Calculated properties

With rigid-ion Morse (force field), we obtain for Al2Ti2O7 [C2/c] (remark: without LO-TO splitting) a highest-frequency Γ mode without LO–TO splitting of 955 cm-1.

With r²SCAN0, we obtain for SnCsH [P21/m] a calculated E_g of 1.74 eV.

Calculations on Al2GaSb3 [P3m1] with r2SCAN meta-GGA yield a Debye temperature from elastic constants of 284.9 K.

With HSE06 hybrid DFT, we obtain for Al6Ga2Mn [P-62m] an E_form of 0.10 eV atom⁻¹.

With TASK, we obtain for P4SeO7 [P-1] (remark: doubtful) an electron effective mass m* of 1.52 m_e.

With r²SCAN+D3(BJ), we obtain for C14H4Se12 [P-1] (keeping the C14H4S12 lattice) a directional harmonic mean hole mass ⟨1/m_h*⟩⁻¹ of 1.173 m_e.

Calculations on Zn2CuV [P4/mmm] with N12 (remark: not the ground state) yield a magnetic moment per atom of 0.23 Bohr magnetons per atom.

Calculations on SnPbAs2 [R3m] (+1.2% shear strain between [11-20] and [1-100]) with DFT-LDA yield a mean density of states in a window of roughly ±0.2 eV centred on E_F of 0.464 states/eV per atom and a mean Fermi velocity ⟨v_F⟩ of 7.770 10⁵ m/s.